Formula & Symmetry & System & Method & Result \\
\hline
lithium silver fluoride (Li$_4$AgF$_5$) & R$\bar{3}$m & - & PET-MAD-S 1.6 (machine-learned potential) & bulk modulus 74 GPa \\
MgSiAs2 & R-3m & - & DFT (PBE) & density of states within about 0.2 eV of the Fermi level 0.422 states/eV per atom; mean Fermi velocity 6.378 10⁵ m/s \\
ordered Sr$_{0.5}$Ca$_{0.5}$AlO$_3$ & P4/mmm & under uniaxial strain of +0.75% in the [001] direction & LDA (VWN) & density of states within about 0.2 eV of the Fermi level 0.644 states/eV per atom \\
double perovskite MgLa$_2$TiO$_6$ & - & - & HSE06 hybrid DFT & calculated smallest direct gap 4.834 eV \\